With DFT (LDA), we obtain for cubic IrAg3 in Pm-3m a DOS within ~0.4 eV of EF of 0.747 states/eV per atom.
With r²SCAN+rVV10, we obtain for hexagonal Pt3Ru5 in P-6m2 a DOS within ~0.4 eV of EF of 1.018 states/eV per atom.